formula; space group; case; functional; remark; result
HfO2:(Ba,Nb) in the polar Pca2₁ phase, on 3.12% and 6.25% of cation sites respectively; -; fully relaxed at zero stress, one Hf29Nb2BaO64 special quasirandom structure, uniform switching path that exchanges the polar and spacer layers; DFT (r2SCAN); "not checked against measurements; another path to the same state is lower"; energy barrier for polarization reversal 45.9 meV per formula unit
alpha-Al2O3; R-3c; Cr on Al's site, charge +2, spin 1/2, about C1 symmetry, nucleus: O with 1 Cr at 1.68 Å and 3 Al at 1.99 to 2.23 Å, 1.68 Å from the atom with the most spin; DD-PBE0 on HSE06 geometries; -; "isotropic ¹⁷O hyperfine constant A_iso 11.7 MHz; ¹⁷O anisotropic hfi parameter (A∥ − a)/2 8.92 MHz; net spin within the atom's Voronoi cell -0.117 electrons"
clean buckled-dimer Ge(100)-p(2×2); -; reaction H2 → H* + H* (dissociative adsorption), 1.28 nm² surface cell; r2SCAN+rVV10; -; "ΔZPE‡ (transition state minus adsorbed state) -0.03 eV; zero-point vibrational contribution to the energy of the activated complex, relative to the separated reactants 0.02 eV; ZPE contribution to the adsorption energy of the precursor state before reaction 0.05 eV; change in zero-point energy from the separated reactants to the product 0.13 eV"
a-GaZnO (Ga:Zn = 5:1); -; "O atom (bonded to 3 Ga; 3.75 Å from the defect) at an O vacancy (charge +2; the missing O was bonded to 4 Ga; nearest metals Ga at 2.0 Å, Ga at 2.1 Å, Ga at 2.3 Å, Ga at 2.4 Å and Ga at 3.6 Å)"; DFT (r2SCAN); "not checked against measurements; a learned potential made the glass; without the cell's charged background, about 0.2 eV higher per unit of positive charge; with the core hole its sign may differ"; "initial-state O 1s core-level shift (CLS) from the mean O binding energy in the defect-free film -0.69 eV; initial-state contribution to the O 1s binding energy shift, referenced to the same atom with no defect present -0.43 eV"
a-InZnO (In:Zn = 2:1); -; In atom (bonded to 6 O at 2.10 to 2.50 Å), quenched structure 5, no defects; LAK on r2SCAN geometries; "such values missed their lab check, which had only other elements; a learned potential made the glass"; ¹¹⁵In nuclear quadrupole coupling constant (C_Q) -223 MHz
Al(CH3)3 adsorbed on Mo(321) already carrying 3.6 N(CH3)2 adsorbates per square nanometre; -; surface cell area 1.11 nm²; RPBE//rev-vdW-DF2; "the same calculation in rev-vdW-DF2 missed its lab check on clean surfaces; the layer rearranges into a higher form than its reference, and a lower one may exist; an adsorbed state may be short-lived; it may split as it lands"; "binding energy to the surface (negative if bound) 1.77 eV; adsorption energy penalty vs. the clean surface (positive = weaker binding) 3.06 eV"
exchange reaction TaH(CH3)3Cl(g) + SiH4(g) → TaH2(CH3)3(g) + SiH3Cl(g); -; -; transition-state theory with Eckart tunneling on ωB97M-V//ωB97X-D3(BJ); not checked against measurements; "log10 of the bimolecular rate constant in cm³/(molecule·s) at 100 °C (high-pressure limit) -26.2; log10 of the bimolecular rate constant in cm³/(molecule·s) at 200 °C (high-pressure limit) -23.5; log10 of the bimolecular rate constant in cm³/(molecule·s) at 300 °C (high-pressure limit) -21.8; log10 of the bimolecular rate constant in cm³/(molecule·s) at 400 °C (high-pressure limit) -20.5"
monoclinic HfO2; P21/c; hafnium–oxygen divacancy (VHf–VO), O site surrounded by 3 Hf atoms averaging 2.08 Å away, m_tot(q = -2) = 0 μB, m_tot(q = -3) = 1 μB, q = -3 not in its ground-state configuration; DD-r2SCAN; -; "mass-weighted structural difference ΔQ = (Σ m_i ΔR_i²)^½ between charge states -2 and -3 3.91 amu^½ Å; largest atom displacement on changing charge state, -2/-3 0.36 Å"
NH-terminated TiN(111) with NH at every N site of the next layer; -; reaction N-H* + Ti(OiPr)4 → N-Ti(OiPr)3* + iPrOH (first ligand exchange), 0.93 nm² surface cell; RPBE//r2SCAN+rVV10; "r2SCAN+rVV10 missed its lab check on barriers; a higher saddle may lie on the way; the path ends above the lowest product, and the step's own rise may be far lower"; maximum uphill energy along the full pathway through desorption, from any state to any later one 2.69 eV
a single Bi adatom on Si(100)-(2×1), with one Cl on each dimer atom; -; -; transition-state theory on r2SCAN+rVV10; "this method missed its lab check on barriers; the adatom is metastable, as it's lower once it enters or rearranges the surface; only a scale, as the barrier is under 3 kT"; "Γ_hop per path in the easiest direction at 25 °C 9.2e+10 s⁻¹; Γ_hop per path in the easiest direction at 100 °C 1.2e+11 s⁻¹; Γ_hop per path in the easiest direction at 250 °C 1.7e+11 s⁻¹; Γ_hop per path in the easiest direction at 400 °C 2e+11 s⁻¹"
an N vacancy with added H near the interface of SiO2 on the polar faces of GaN; -; 3.9 Å into the GaN from interface 1, the Ga face, (0001), of GaN against SiO2; DFT (r2SCAN); "one site in one model; the passivant doesn't stay bonded at the defect; not checked against measurements"; passivation energy referenced to molecular H2 (negative = exothermic, E_F at mid-gap of GaN) 0.19 eV
freestanding WSe2 monolayer with adsorbed Cl2; -; adsorbed as the whole molecule, 0.66 per square nanometre; ωB97M-V//r2SCAN+rVV10; not checked against measurements; ΔE_ads (negative means binding) -0.14 eV
a-Ga2O3; -; Ga atom (bonded to 6 O at 1.87 to 2.07 Å), quenched structure 6, no defects; LAK on r2SCAN geometries; "such values missed their lab check; a learned potential made the glass"; ⁷¹Ga C_Q -11.6 MHz
4H-SiC; -; aluminum incorporated on the silicon sublattice neighboring a native carbon interstitial (Al_Si–C_i), 4H polytype, charge +3, Cs symmetry, atom: the defect's Al, with 5 C and 2 Si as neighbours; DFT (r2SCAN); further local modes may be missing; "ω_E (stiffest axis, all other atoms clamped) 578 cm^-1; ν̃_E (intermediate-stiffness axis, all other atoms fixed) 456 cm^-1; Einstein wavenumber along the softest principal axis (all other atoms fixed) 328 cm^-1"
Cu; Fm-3m; cleavage along a (111) plane doped with Mn at Cu sites, Mn areal density 9.04 nm⁻², i.e. 1 per 2 in-plane primitive cells, uncharged cell, interlayer spacing 2.06 Å at the cut; DFT (r2SCAN); not checked against measurements; "change in the work of rigid separation from the pure host value, per manganese atom -0.01 eV; maximum traction under rigid separation 22.2 GPa; relative change in maximum cleavage stress compared with the pristine crystal -0.3 %"
a-InZnO (In:Zn = 5:1); -; "In atom (with a share of the trapped electrons; neighbours O at 2.14, 2.22, 2.27, 2.30 and 2.43 Å; nearest metal Zn at 2.68 Å; 1.85 Å from the defect) at an O vacancy (charge 0; the missing O was bonded to 1 In and 2 Zn; nearest metals Zn at 1.6 Å, Zn at 1.6 Å, In at 1.8 Å, In at 3.1 Å and In at 3.6 Å)"; LAK on r2SCAN geometries; "such values missed their lab check, which had only other elements; a learned potential made the glass"; "¹¹⁵In nuclear quadrupole coupling constant (C_Q) -263 MHz; η_Q 0.23"
BN; F-43m; magnesium incorporated on the boron sublattice neighboring the nitrogen vacancy (MgB–VN), ground-state structure at each charge state q; hybrid DFT (HSE06); not checked against measurements; "P_min (q = 0), lowest principal value of the elastic dipole tensor P_ij (P > 0 for expansion) 11.8 eV; P_2 (q = 0), elastic dipole tensor eigenvalue with P_1 ≤ P_2 ≤ P_3 (positive for expansion) 16.0 eV; highest principal component of the elastic dipole tensor, P_max (charge state 0, positive for expansion of the host) 16.0 eV"
reaction H2O* + I* → HI* + OH* on Al-terminated NiAl(100); -; -; harmonic transition-state theory on optB88-vdW//rev-vdW-DF2; "the same calculation in rev-vdW-DF2 missed its lab check on barriers; no saddle was found on the path"; base-10 logarithm of the per-site reverse rate constant in s⁻¹ at 300 °C and unit coverages 13.0
an extra Ir atom in amorphous InGaZnO4; -; Fermi level at mid-gap; HSE06 on r2SCAN geometries; "not checked against measurements; a learned potential made the glass; charge or spin leaves the guest in some cells; an electronic state is unsure"; q of the most stable charge state 3 e
amorphous In-Ga-Zn oxide (In:Ga:Zn = 1:3:2); -; "nearest metal to an H on metal at an O vacancy holding one H (charge -1; with two electrons trapped on metals)"; LAK ΔSCF on r2SCAN geometries; "not checked against measurements; a learned potential made the glass; without the cell's charged background, about 0.2 eV higher per unit of positive charge; some sites may ionize in a larger cell; some sites include a lasting rearrangement of the glass; most sites are probably less stable than at charge +1"; "Ga 2p core-level shift (CLS) averaged over 15 Ga sites and referenced to the mean Ga binding energy in the defect-free film -0.16 eV; minimum Ga 2p core-level shift (CLS) across 15 Ga sites, referenced to the mean Ga binding energy in the defect-free film -0.50 eV; Ga 2p chemical shift with respect to the average Ga 2p binding energy in the defect-free film, highest of 15 sites where that atom is gallium 0.17 eV; average Ga 2p BE shift for the 11 sites with 3 O and 1 H nearest neighbors (vs. the Ga mean in the defect-free film) -0.21 eV; average Ga 2p BE shift for the 4 sites with 4 O and 1 H nearest neighbors (vs. the Ga mean in the defect-free film) -0.03 eV"
CF3C(O)CHC(CF)O* dissociating to CF2C(O)CHC(CF)O* + F* on Al/Cu-terminated η2-CuAl(001) (b < c < a); -; -; harmonic transition-state theory on r2SCAN+rVV10//rev-vdW-DF2; the same calculation in rev-vdW-DF2 missed its lab check on barriers; "log10 of the forward rate constant in s⁻¹ at 200 °C 10.2; log10 of the forward rate constant in s⁻¹ at 300 °C 10.6; log10 of the forward rate constant in s⁻¹ at 400 °C 10.9; base-10 logarithm of the per-site reverse rate constant in s⁻¹ at 300 °C and unit coverages -3.4"
bare β-Si3N4(0001); -; Co atom (bonded to 7 C, and to Si of the surface) of intact adsorbed CoCp(CO)2, coverage 0.67 per nm²; PBEsol ΔSCF on r2SCAN+rVV10 geometries; "not checked against measurements; the surface is metastable, as it has a lower form; less sure for a transition metal in a compound"; Co 2p3/2 chemical shift referenced to Co bonded to 7 C in gaseous cyclopentadienylcobalt dicarbonyl -0.63 eV
gaseous Ru(acac)2(cod); -; name: bis(acetylacetonato)(1,5-cyclooctadiene)ruthenium; binary-encounter-Bethe (BEB) theory on Hartree-Fock orbitals with an ωB97M-V threshold; not checked against measurements; "total electron ionization cross section at 50 eV 48.5 Å²; total electron ionization cross section at 70 eV 52.3 Å²; total electron ionization cross section at 100 eV 51.8 Å²; total electron ionization cross section at 200 eV 42.1 Å²; total electron ionization cross section at 500 eV 25.2 Å²; total electron ionization cross section at 1000 eV 15.4 Å²"
OsSi; Pm-3m; isolated 0.76 nm thick (111) slab, 9 atomic layers, Si-terminated on both sides, T = 300 K, transport along [10-1]; RPBE on rescaled r2SCAN geometries; not checked against measurements; "Sharvin conductance per width G_Sh/W at a Fermi-level offset of -0.2 eV 7.93 G₀/nm; Sharvin conductance per width G_Sh/W at a Fermi-level offset of -0.1 eV 6.83 G₀/nm; Sharvin conductance per width G_Sh/W at a Fermi-level offset of +0.1 eV 5.19 G₀/nm; Sharvin conductance per width G_Sh/W at a Fermi-level offset of +0.2 eV 3.99 G₀/nm"
Al3Ti; I4/mmm; isolated [001] nanowire with a diameter of 1.06 nm, made, D0₂₂ phase, 48 atoms per 1D cell, Al36Ti12, 300 K, j ∥ wire axis; RPBE on rescaled r2SCAN geometries; "not checked against measurements; partly reconstructed from the ideal cut; functionals differ widely on its moments"; "ballistic Landauer conductance at μ − E_F = -0.2 eV 3.96 G₀; ballistic Landauer conductance at μ − E_F = -0.1 eV 3.92 G₀; ballistic Landauer conductance at μ − E_F = +0.1 eV 3.91 G₀; ballistic Landauer conductance at μ − E_F = +0.2 eV 3.88 G₀"
hexagonal GaN; -; indium incorporated on the gallium sublattice neighboring a native nitrogen interstitial (In_Ga–N_i), net magnetization 1 μB (q = +2), 2 μB (q = +1); DD-r2SCAN; "the pair isn't bound at some charges; such values missed their lab check"; "vertical luminescence energy for conduction-band electron capture, initial defect charge +2 2.13 eV; vertical photoionisation energy for hole release from charge state +2 1.56 eV"
aqueous cleavage of the Si-C bond of SiF3-CH2OH (a cluster model of a low-k film, as made or after a plasma) by HF2⁻; -; extra explicit waters: 3, etchant: 1 M, mechanism: associative; DLPNO-CCSD(T)/CBS//B3LYP-D4 plus ωB97M-V/SMD solvation; this method missed its lab check; "Gibbs energy of activation at 25 °C taken as the largest increase from the reactants or any preceding minimum 112.7 kJ/mol; decadic logarithm of the Eyring–Polanyi rate per bond in s⁻¹ at 25 °C with etchant at 1 mol dm⁻³ -7.0"
cubic La2O3; Ia-3; ruthenium in an interstitial position (Ru_i); hybrid DFT (HSE06); "a lower state may be missing; a further charge may be stable; this method missed its lab check"; "maximum stable charge state, q_max 5 e; lowest stable charge state 0.00 e"
LaAlO3 (amorphous); -; one H2O molecule, lowest-energy site in one cell, centered 2.41 Å from the nearest atom of the pristine glass, shortest contact H–O 1.53 Å; r2SCAN+rVV10; "not checked against measurements; a learned potential made the glass; for the intact gas, which may also react with the glass"; "energy of solution from the gas phase (negative if energetically favourable) -1.14 eV; ZPE correction to the solution energy 0.10 eV"
RuAl/Hf0.5Zr0.5O2/RuAl capacitor (polar Pca2_1 (001) film, (110) electrodes, short-circuited); -; 10 cation layers thick, ordered alloy, CsCl-type RuAl strained to match the film, abrupt interfaces, single domain, polarization relative to cubic fluorite; RPBE on r2SCAN+rVV10 geometries; not checked against measurements; out-of-plane electric field in the film (negative when opposite to the polarization) 0.3 MV/cm
aqueous conversion of [Ba(C3H2O4)(H2O)6] (dodecahedral, singlet, ligand bound by 2 carboxyl O) to [Ba(C3H2O4)(H2O)6] (square antiprismatic, singlet, ligand bound by 2 carboxyl O); -; ligand, in any protonation state: malonate; ωB97M-V/SMD//B3LYP-D4 with 12 explicit outer waters and a learned potential's vibrations; "not checked against measurements; unsure by about 10 kJ/mol"; standard-state Gibbs free energy change (25 °C) 10.0 kJ/mol
a-InGaZnO4; -; "O atom (bonded to 1 In, 2 Ga and 1 Zn; 3.13 Å from the defect) at an O vacancy holding one H (charge -1; as H on metal; the missing O was bonded to 2 Ga and 1 Zn; nearest metals Ga at 1.5 Å, Ga at 1.5 Å, Zn at 2.0 Å, Zn at 3.8 Å and In at 3.8 Å)"; HSE06 on r2SCAN geometries; "such values missed their lab check; a learned potential made the glass; metals trap two of the electrons, and in HSE06 such forms are almost never as stable as charge +1"; oxygen-17 quadrupolar coupling C_Q 2.22 MHz